compound	functional	remark	result
W on an outer site of N in free-standing monolayer WSi2N4	dielectric-dependent range-separated hybrid r²SCAN	-	stable defect charge q (E_F = midgap) 0.00 e; maximum stable charge state 0.00 e; lower limit of the stable charge-state range -1 e
barium atom replacing molybdenum in a free-standing 2H-MoS2 monolayer	HSE06	a further charge may be stable	stable defect charge q (E_F = midgap) 0.00 e; maximum stable charge state 1 e; lower limit of the stable charge-state range -1 e
an adatom of H on free-standing monolayer WSe2 (2H) under 4% biaxial tension	HSE06	-	stable defect charge q (E_F = midgap) 1 e; maximum stable charge state 1 e; lower limit of the stable charge-state range 0.00 e
H_P in single-layer phosphorene without substrate	HSE06	-	stable defect charge q (E_F = midgap) 0.00 e; single stable charge state 0.00 e
Sn_Ga defect in a free-standing GaS monolayer	r²SCAN+rVV10	-	stable defect charge q (E_F = midgap) 1 e
single-layer h-BN (no substrate) with Sn_B next to V_N	r²SCAN+rVV10	-	stable defect charge q (E_F = midgap) 0.00 e
an adatom of Pd on free-standing monolayer 1T-PtSe2	HSE06	-	stable defect charge q (E_F = midgap) 0.00 e; maximum stable charge state 1 e; lower limit of the stable charge-state range 0.00 e
a vacancy of Hf beside a vacancy of S in free-standing monolayer 1T-HfS2	dielectric-dependent range-separated hybrid r²SCAN	-	stable defect charge q (E_F = midgap) 0.00 e; maximum stable charge state 2 e; lower limit of the stable charge-state range -2 e
Zr_Mo–V_Te complex in free-standing monolayer 2H-MoTe2	dielectric-dependent range-separated hybrid r²SCAN	-	stable defect charge q (E_F = midgap) -1 e; maximum stable charge state 1 e; lower limit of the stable charge-state range -2 e
Se adatom defect in free-standing monolayer MoSe2 (2H phase)	r²SCAN+rVV10	-	stable defect charge q (E_F = midgap) 0.00 e
free-standing single layer of 1T-SnSe2 with one adsorbed antimony atom	r²SCAN+rVV10	a further charge may be stable	stable defect charge q (E_F = midgap) 1 e
Ge_S in free-standing puckered monolayer GeS	dielectric-dependent range-separated hybrid r²SCAN	a charge is only barely stable	stable defect charge q (E_F = midgap) 0.00 e; maximum stable charge state 1 e; lower limit of the stable charge-state range -2 e